According to r2SCAN ΔSCF, a Ga atom (with a share of the trapped electrons; neighbours O at 1.81, 1.92 and 1.95 Å; nearest metal Ga at 2.45 Å; 4.79 Å from the defect) at interstitial H (charge -1; as a hydroxyl; nearest metals Ga at 2.4 Å, Ga at 2.5 Å, Ga at 2.7 Å, Ga at 2.9 Å and Ga at 3.2 Å) in Ga2O3 with an amorphous structure (remark: not checked against measurements; a learned potential made the glass; metals trap two of the electrons; includes a lasting rearrangement of the glass; without the cell's charged background, about 0.2 eV higher per unit of positive charge) has a Ga 2p binding energy relative to the average for gallium in the defect-free film of -0.87 eV.
At the r2SCAN ΔSCF level, a Ga atom (neighbours O at 1.84, 1.84 and 1.86 Å; H at 1.67 Å; nearest metal Ga at 3.01 Å; 1.67 Å from the defect) at interstitial H (charge -1; as H on metal; nearest metals Ga at 1.7 Å, Zn at 1.7 Å, Ga at 2.5 Å, In at 3.5 Å and In at 3.6 Å) in amorphous In-Ga-Zn oxide (In:Ga:Zn = 2:3:1) (remark: not checked against measurements; a learned potential made the glass; usually not the lowest form at this charge; includes a lasting rearrangement of the glass; without the cell's charged background, about 0.2 eV higher per unit of positive charge) shows a Ga 2p binding energy relative to the average for gallium in the defect-free film of 0.06 eV.
At the HSE06 ΔSCF level, a Ga atom (bonded to 1 S at 2.28 Å and 3 As at 2.49 to 2.54 Å; bonded to the added S; 2.5 Å into the In0.5Ga0.5As from the interface) at an As dangling bond (backed by one As, one Ga and one In) with S in place of the As (charge -2; 1.0 Å into the In0.5Ga0.5As from the interface) in a stack of Al2O3 on As-terminated In0.5Ga0.5As(001) (remark: atoms' shifts narrowly missed their lab check; one small model of the interface; the alloy is an ordered stand-in; includes a wider rearrangement of the stack) shows a Ga 2p CLS vs. the mean BE in the defect-free In0.5Ga0.5As interior of -0.54 eV.
At the r2SCAN ΔSCF level, a Ga atom (neighbours O at 1.87, 1.87 and 1.87 Å; H at 1.53 Å; nearest metal Zn at 3.02 Å; 1.53 Å from the defect) at an O vacancy with one H 4.6 Å away (charge +1; as H on metal; the missing O was bonded to 1 In and 3 Zn; the metals nearest to the vacant site are Zn at 1.9 Å, Zn at 2.3 Å, In at 2.6 Å, Zn at 2.9 Å and Ga at 3.2 Å) in amorphous InGaZnO4 generated with a cooling rate of 270 K/ps (remark: not checked against measurements; a learned potential made the glass; includes a lasting rearrangement of the glass; without the cell's charged background, about 0.2 eV higher per unit of positive charge) shows a Ga 2p binding energy relative to the average for gallium in the defect-free film of -0.74 eV.
At the HSE06 ΔSCF on r2SCAN geometries level, the nearest metal to an H on metal at an O vacancy holding two H (charge +2) in amorphous ternary oxide containing gallium and zinc in a mole ratio of 1 to 5 (remark: not checked against measurements; a learned potential made the glass; without the cell's charged background, about 0.2 eV higher per unit of positive charge; some sites include a lasting rearrangement of the glass) shows a Ga 2p ⟨ΔE_b⟩ over 4 Ga sites (zero at the mean Ga binding energy of the film without defects) of 0.32 eV, a lowest shift in Ga 2p core-electron binding energy (ΔCEBE) among 4 gallium sites, measured from the gallium mean in the defect-free film of 0.14 eV and a XPS binding-energy shift of Ga 2p from the gallium average in the defect-free film (highest value among 4 sites where the probed atom is Ga) of 0.46 eV.
According to HSE06 ΔSCF on r2SCAN geometries, beryllium substituting for gallium in zincblende gallium antimonide (charge -1, atom: Ga with 4 Sb at 2.65 to 2.67 Å, 4.3 Å from the defect) (remark: such values missed their lab check, which had only other elements; one k-point can split like atoms by about 0.3 eV) has a Ga 2p core-level shift relative to the perfect crystal of -0.22 eV.
At the HSE06 ΔSCF on r2SCAN geometries level, a Ga atom (with a share of the trapped electrons; neighbours O at 1.84, 1.91 and 2.28 Å; nearest metal Zn at 2.36 Å; 3.2 Å from the defect) at interstitial H (charge -1; as a hydroxyl; nearest metals Ga at 2.4 Å, Zn at 2.5 Å, Zn at 2.6 Å, Zn at 2.6 Å and Ga at 2.7 Å) in amorphous ternary oxide containing gallium and zinc in a mole ratio of 2 to 1 (remark: not checked against measurements; a learned potential made the glass; metals trap two of the electrons; includes a lasting rearrangement of the glass; without the cell's charged background, about 0.2 eV higher per unit of positive charge) shows a Ga 2p binding energy relative to the average for gallium in the defect-free film of -0.41 eV.
At the r2SCAN ΔSCF level, a Ga atom (with a share of the trapped electrons; neighbours O at 1.90, 1.91 and 1.96 Å; nearest metal In at 2.80 Å; 1.46 Å from the defect) at an O vacancy holding one H (charge -1; as H on metal; the missing O was bonded to 1 In, 1 Ga and 1 Zn; nearest metals Ga at 1.5 Å, In at 1.8 Å, Zn at 2.1 Å, In at 3.6 Å and In at 3.6 Å) in amorphous mixed oxide of indium, gallium and zinc in the atomic proportions 2:1:1 (remark: not checked against measurements; a learned potential made the glass; it may ionize in a larger cell; metals trap two of the electrons, and in HSE06 such forms are almost never as stable as charge +1; without the cell's charged background, about 0.2 eV higher per unit of positive charge) shows a Ga 2p binding energy relative to the average for gallium in the defect-free film of -0.70 eV.
At the HSE06 ΔSCF on r2SCAN geometries level, the nearest metal to an H on metal at an O vacancy holding one H (charge +1) in amorphous mixed oxide of indium, gallium and zinc in the atomic proportions 1:3:2 (remark: not checked against measurements; a learned potential made the glass; without the cell's charged background, about 0.2 eV higher per unit of positive charge; some sites include a lasting rearrangement of the glass) shows a Ga 2p ⟨ΔE_b⟩ over 18 Ga sites (zero at the mean Ga binding energy of the film without defects) of 0.36 eV, a lowest shift in Ga 2p core-electron binding energy (ΔCEBE) among 18 gallium sites, measured from the gallium mean in the defect-free film of -0.03 eV, a XPS binding-energy shift of Ga 2p from the gallium average in the defect-free film (highest value among 18 sites where the probed atom is Ga) of 0.81 eV and a Ga 2p XPS binding energy shift from the gallium average of the defect-free film, mean of the 14 sites coordinated to 3 O and 1 H of 0.36 eV.
According to r2SCAN ΔSCF, a Ga atom (with a share of the trapped electrons; neighbours O at 1.86, 1.88 and 1.90 Å; nearest metal Zn at 2.45 Å; 1.64 Å from the defect) at an O vacancy (charge 0; the missing O was bonded to 1 Ga and 3 Zn; nearest metals Zn at 1.5 Å, Ga at 1.6 Å, Zn at 2.0 Å, Zn at 2.7 Å and Zn at 3.5 Å) in amorphous mixed oxide of indium, gallium and zinc in the atomic proportions 1:3:6 (remark: not checked against measurements; a learned potential made the glass) has a Ga 2p binding energy relative to the average for gallium in the defect-free film of -0.58 eV.
According to HSE06 ΔSCF, a Ga atom (bonded to 2 O at 1.83 to 2.06 Å and 2 N at 1.90 Å; 2.0 Å from the defect's centre; 0.8 Å into the GaN from the interface at the Ga face (0001) of GaN) at an N vacancy (charge +3; 1.3 Å into the GaN from the interface at the Ga face (0001) of GaN) in a stack of GaN/SiO2 heterostructure formed on the polar surfaces of GaN (remark: atoms' shifts narrowly missed their lab check; one small model of the interface; includes a wider rearrangement of the stack; atoms move off their sites; not converged with the cell's size) has a ΔE_B(Ga 2p) relative to the same atom in the defect-free system of 2.17 eV.
According to HSE06 ΔSCF on r2SCAN geometries, a Ga atom (with a share of the trapped electrons; neighbours O at 1.86, 1.90 and 1.98 Å; nearest metal Ga at 2.37 Å; 1.72 Å from the defect) at an O vacancy holding one H (charge -1; as H on metal; the missing O was bonded to 3 Ga; nearest metals Ga at 1.7 Å, Ga at 1.7 Å, Ga at 1.7 Å, Ga at 3.5 Å and Ga at 3.7 Å) in amorphous mixed oxide of indium, gallium and zinc in the atomic proportions 1:4:1 (remark: not checked against measurements; a learned potential made the glass; metals trap two of the electrons, and in HSE06 such forms are almost never as stable as charge +1; without the cell's charged background, about 0.2 eV higher per unit of positive charge) has a Ga 2p binding energy relative to the average for gallium in the defect-free film of -0.88 eV.